First-principles data

crystal, symmetry, theory, density of states within about 0.2 eV of the Fermi level [states/eV per atom]
orthorhombic Ti2TaMoSi4, "Pmm2, no. 25", LDA, 0.522
tetragonal CaAg5In, "I-4m2, no. 119", LAK, 0.394